Calculated properties

rSCAN run on MoSeTe (space group No. 164), free-standing 2D crystal, 3 layers (remark: doubtful) finished: ionization potential (IP) = 4.4 eV
PBE run on In3AsSb2 (space group No. 156), Pb replacing In (next to 3 As and 1 Sb), 8.33% Pb finished: density of states within about 0.4 eV of the Fermi energy = 0.120 states/eV per atom